With LAK on r2SCAN geometries, we obtain for a Zn atom (bonded to 4 O; 3.40 Å from the defect) (the lower in coupling of 2 such) at an O vacancy (charge 0; the missing O was bonded to 1 In and 3 Zn; nearest metals Zn at 1.6 Å, Zn at 1.8 Å, In at 1.9 Å, Zn at 3.1 Å and Zn at 3.2 Å) in amorphous In-Zn mixed oxide with a molar In-to-Zn ratio of 1:3 (remark: such values missed their lab check; a learned potential made the glass; it may ionize in a larger cell) a ⁶⁷Zn C_Q of 16.9 MHz.

Calculations on a Zn atom (bonded to 3 O; to 4 O without the defect; 2.72 Å from the defect) at interstitial H (charge -1; as H on metal; nearest metals Zn at 1.8 Å, In at 1.9 Å, Zn at 2.7 Å, Ga at 2.7 Å and In at 2.8 Å) in a-InGaZnO4 (low density, 5.24 g/cc) with r2SCAN (remark: such values missed their lab check; a learned potential made the glass; usually not the lowest form at this charge; includes a lasting rearrangement of the glass) yield a ⁶⁷Zn C_Q of 52.2 MHz and an EFG asymmetry parameter η of 0.11.

Calculations on a Zn atom (bonded to 4 O; 3.30 Å from the defect) at an O vacancy holding one H (charge -1; as H on metal; the missing O was bonded to 1 Ga and 3 Zn; nearest metals Zn at 1.4 Å, Zn at 1.9 Å, Zn at 2.0 Å, Ga at 2.3 Å and Zn at 3.3 Å) in amorphous Ga-Zn mixed oxide with a molar Ga-to-Zn ratio of 1:5 with HSE06 on r2SCAN geometries (remark: such values missed their lab check; a learned potential made the glass; it may ionize in a larger cell; metals trap two of the electrons, and in HSE06 such forms are almost never as stable as charge +1) yield a ⁶⁷Zn C_Q of 20.4 MHz.

Calculations on a Zn atom (bonded to 4 O; 3.96 Å from the defect) at an O vacancy (charge 0; the missing O was bonded to 4 Zn; nearest metals Zn at 1.7 Å, Zn at 1.9 Å, Zn at 1.9 Å, Zn at 3.0 Å and In at 3.4 Å) in amorphous In-Ga-Zn oxide (In:Ga:Zn = 1:1:4) with r2SCAN (remark: such values missed their lab check; a learned potential made the glass) yield a ⁶⁷Zn C_Q of 23.1 MHz and an EFG asymmetry parameter η of 0.28.

With HSE06 on r2SCAN geometries, we obtain for a Zn atom (bonded to 4 O at 1.99 to 2.05 Å) in amorphous In-Zn mixed oxide with a molar In-to-Zn ratio of 1:1 (sample 3, generated by quenching, no defect introduced) (remark: such values missed their lab check; a learned potential made the glass; the sign means little, as η is near 1) a ⁶⁷Zn C_Q of 21.5 MHz.

Calculations on a Zn atom (bonded to 4 O; 2.64 Å from the defect) at interstitial H (charge +1; as a hydroxyl; nearest metals Zn at 2.4 Å, Zn at 2.5 Å, Zn at 2.6 Å, In at 2.8 Å and In at 3.6 Å) in amorphous multicomponent oxide with In, Ga and Zn cations in a mole ratio of 4:2:3 with LAK on r2SCAN geometries (remark: such values missed their lab check; a learned potential made the glass; includes a lasting rearrangement of the glass) yield a ⁶⁷Zn C_Q of 18.6 MHz.

Calculations on a Zn atom (bonded to 4 O at 1.88 to 2.14 Å) in amorphous In-Ga-Zn oxide (In:Ga:Zn = 1:1:2) (defect-free, quenched sample 2) with r2SCAN with semicore states (remark: such values missed their lab check; a learned potential made the glass; the sign means little, as η is near 1) yield a ⁶⁷Zn C_Q of 25.3 MHz.

Calculations on a Zn atom (bonded to 4 O at 1.94 to 2.03 Å) in amorphous multicomponent oxide with In, Ga and Zn cations in a mole ratio of 1:3:2 (sample 5, generated by quenching, no defect introduced) with r2SCAN with semicore states (remark: such values missed their lab check; a learned potential made the glass) yield a ⁶⁷Zn C_Q of -14.7 MHz.